r2SCAN+D3(BJ) predicts that tetragonal InGaAl₂N₄ (space group P4̄2m) (shear strain of +4.5% between the [110] and [001] directions) has a static dielectric constant of 9.
As measured, SiO2 (P41212) has a static permittivity of 3.81 (cristobalite, ceramic, microwave frequency). PBEsol predicts that low cristobalite (silicon(IV) oxide) has a static dielectric constant of 4.
PBEsol predicts that trigonal GaAlP₂ (space group P3m1) has a static dielectric constant of 12.
PBE+D3(BJ) gives trigonal Zr₂S₃Se (space group P3m1) (remark: doubtful) a static dielectric constant of 42.
PBEsol gives orthorhombic Ti₂GeO₆ (space group C222) (+2.4% axial strain along [100] at fixed cross-section) a static dielectric constant of 7.
PBE gives Cs2O (space group R-3m) (-1.5% uniaxial strain along [1-100]) (remark: doubtful) a static dielectric constant of 12.
LDA gives tetragonal Al₂AsP (space group P4̄m2) (-1.5% [001] uniaxial strain) (remark: doubtful) a static dielectric constant of 11.
PBEsol gives ScAlN2 (space group Pna21) (-2.25% biaxial strain in the (100) plane, other dimensions held) a static dielectric constant of 13.
LDA predicts that orthorhombic HfZr₃O₈ (space group C222) (-1.5% (100) biaxial strain) has a static dielectric constant of 14.
PBEsol+U predicts that MgZnO2 (space group R-3m) (-4.5% biaxial strain in the (0001) plane) has a static dielectric constant of 13.
PBE predicts that CaCdF4 (space group P4/mmm) (on the lattice of CaMgF4) has a static dielectric constant of 6.
PBE gives trigonal Sc₂InN₃ (space group P3̄m1) (P = 4.5 GPa) a static dielectric constant of 44.
Experimentally, Hf0.5Zr0.5O2 (alloy, Pca21) has a static permittivity of 36 (10 nm film, 1 kHz, zero bias, oxygen-rich (10 s ozone dose), ferroelectric, small-signal capacitance). PBEsol gives tetragonal hafnium zirconate (space group P4̄m2) (+2.4% [001] uniaxial strain) a static dielectric constant of 73.
PBEsol gives tetragonal Al₅As₄Sb (space group I4̄m2) (+0.5% (001) biaxial strain) (remark: doubtful) a static dielectric constant of 12.
Measurements on LiBr (Fm-3m) find a static permittivity of 13.25. PBEsol gives zinc-blende lithium bromide a static dielectric constant of 5.
Experiment gives Si3N4 (P63/m) a static permittivity of 7.9 (ceramic, hot-pressed, at 10 GHz). PBE gives β-Si3N4 (space group P63/m) (started as P63/m) a static dielectric constant of 8.
PBEsol gives Cd3ZnS3Se (space group R3m) (remark: doubtful) a static dielectric constant of 10.
PBEsol predicts that tetragonal barium aluminum tantalate (space group P4/mmm) ((001) in-plane biaxial strain of +2%, no out-of-plane cell relaxation) (remark: doubtful) has a static dielectric constant of 117.
PBEsol predicts that pyrite-type MgTe2 (space group Pa-3) (+3% biaxial strain in the (111) plane) (remark: doubtful) has a static dielectric constant of 15.
PBE gives trigonal strontium cerium oxide (space group P3m1) (-3% (0001) biaxial strain) a static dielectric constant of 23.
PBEsol predicts that trigonal InGaAlP₃ (space group P3m1) (+2% (0001) biaxial strain) (remark: doubtful) has a static dielectric constant of 13.
In the lab, ZnTe (F-43m) shows a static permittivity of 10.1 (300 K). PBEsol gives wurtzite zinc telluride (remark: doubtful) a static dielectric constant of 11.
PBEsol gives rhombohedral Sc₂GaAlS₆ (space group R3) a static dielectric constant of 24.
PBE predicts that orthorhombic SiGeO₄ (space group Cmmm) (-1.5% [001] uniaxial strain) has a static dielectric constant of 14.